* C in Al17Ga28In3N48: HSE (32% exact exchange) energy over the unstrained binaries 39 meV per cation
* C dopant in Al18Ga30N48 under an applied strain of −0.5%: HSE (32% exact exchange) energy over the unstrained binaries 16 meV per cation
* Si dopant in Al35Ga11B2N48 under an applied strain of −1.5%: HSE (32% exact exchange) energy over the unstrained binaries 107 meV per cation
* C in Al17Ga29B2N48 at −2% strain: HSE (32% exact exchange) energy over the unstrained binaries 122 meV per cation
* Ge dopant in Al32Ga16N48 under an applied strain of +1.3%: HSE (32% exact exchange) energy over the unstrained binaries 9 meV per cation
* C dopant in Al15Ga33N48 under an applied strain of +2%: HSE (32% exact exchange) energy over the unstrained binaries 12 meV per cation
* Al24Ga24N48 doped with carbon: HSE (32% exact exchange) energy over the unstrained binaries 11 meV per cation
* O dopant in Al20Ga26In2N48 under an applied strain of +1.5%: HSE (32% exact exchange) energy over the unstrained binaries 30 meV per cation
* Al25Ga22In1N48 doped with tin: HSE (32% exact exchange) energy over the unstrained binaries 20 meV per cation
* Al28Ga18In2N48 doped with tin: HSE (32% exact exchange) energy over the unstrained binaries 33 meV per cation
* Al12Ga36N48 doped with oxygen: HSE (32% exact exchange) energy over the unstrained binaries 6 meV per cation
* Ge in Al40Ga6B2N48 at −1.5% strain: HSE (32% exact exchange) energy over the unstrained binaries 103 meV per cation